Calculated properties

HLE16 run on Ga2B2N3As (Imm2, No. 44), fixed Al2B2N3As cell finished: mh* (harmonic average over directions) = 0.730 m₀
r²SCAN run on BeCuGaTe3 (Cc) finished: mh* (harmonic average over directions) = 0.271 m₀
LDA run on Li2HSbS4 (P1) (remark: doubtful) finished: mh* (harmonic average over directions) = 1.501 m₀
r²SCAN run on cubic perovskite KTaO3, under biaxial strain of +1% in the (110) plane, other dimensions fixed (remark: doubtful) finished: mh* (harmonic average over directions) = 1.496 m₀
rev-vdW-DF2 run on Sn3O4 (P2_1/c, No. 14), uniaxial strain ε = -1.5% along [001] finished: mh* (harmonic average over directions) = 3.061 m₀, strain energy per atom = 0.918 meV/atom, uniaxial tensile stress (negative in compression) = -1.085 GPa
PBEsol run on PbCd2ZnSe4 (P1) finished: mh* (harmonic average over directions) = 0.640 m₀
r2SCAN+D3(BJ)-ATM+SOC run on fergusonite LaNbO4 (C2/c, No. 15), [100]–[010] shear strain: +2.25% finished: mh* (harmonic average over directions) = 1.846 m₀
r2SCAN+D4 run on Al4CO4 (Cmc2_1, No. 36), uniaxial strain ε = +1% along [001] (remark: doubtful) finished: mh* (harmonic average over directions) = 5.227 m₀
r²SCAN run on ordered Mg0.2Cd0.4Hg0.4Te (Imm2, No. 44) finished: mh* (harmonic average over directions) = 0.168 m₀
rVV10 run on CH6BF4N3 (R3m, No. 160), at 6 gigapascals finished: mh* (harmonic average over directions) = 2.553 m₀
r2SCAN+D3(BJ) run on C12H16ZnN2S8 (C2/m) (remark: doubtful) finished: mh* (harmonic average over directions) = 2.643 m₀
PBEsol+D3(BJ) run on zinc-blende MgSe finished: mh* (harmonic average over directions) = 0.496 m₀
PBEsol run on Ca2MnSbO6 (C2/m), +1.2% shear strain between [001] and [010] (remark: not the ground state; doubtful: the gap is so narrow that the bands may be inverted) finished: mh* (harmonic average over directions) = 1.637 m₀
SCAN run on ordered BaZr0.5Ti0.5O3 (P4/mmm, No. 123) (remark: doubtful) finished: mh* (harmonic average over directions) = 1.298 m₀
r2SCAN+rVV10 run on Cu2MoTe4 (I-42m, No. 121) finished: mh* (harmonic average over directions) = 0.430 m₀, GH = 17.53 GPa, E_VRH = 42.77 GPa, C11 = 71.38 GPa, C12 = 15.65 GPa
LDA run on Al3PAs2 (I-4m2, No. 119) finished: mh* (harmonic average over directions) = 0.271 m₀
r²SCAN run on ZnSb2O6 (C2/m, No. 12), at 20 gigapascals (remark: doubtful) finished: mh* (harmonic average over directions) = 1.176 m₀
PBEsol run on YScSe2O6F2 (Pm, No. 6), under biaxial strain of +1.6% in the (010) plane, other dimensions fixed finished: mh* (harmonic average over directions) = 2.017 m₀, strain energy per atom = 3.761 meV/atom, average in-plane stress (tensile positive) = 2.565 GPa
r²SCAN run on ordered CuIn0.5Ga0.5S2 (I-42m, No. 121), at 4.5 gigapascals finished: mh* (harmonic average over directions) = 0.390 m₀
r²SCAN run on MgZrO3 (P4mm) (remark: doubtful) finished: mh* (harmonic average over directions) = 1.578 m₀
rVV10 run on ordered GaTeCl0.5Br0.5 (Cm, No. 8), fixed Al2Te2ClBr cell finished: mh* (harmonic average over directions) = 0.352 m₀
PBEsol run on PbHfO3 (Ima2), +1.5% shear strain between [001] and [010] finished: mh* (harmonic average over directions) = 1.347 m₀, strain energy per atom = 0.494 meV/atom, τ = 0.708 GPa
PBEsol run on B-Gd2O3 finished: mh* (harmonic average over directions) = 1.664 m₀, highest spin magnetic moment among all atomic sites = 6.782 μB
PBEsol run on chalcopyrite AgGaS2 (I-42d) finished: mh* (harmonic average over directions) = 0.353 m₀, median of the optical transition energies = 5.156 eV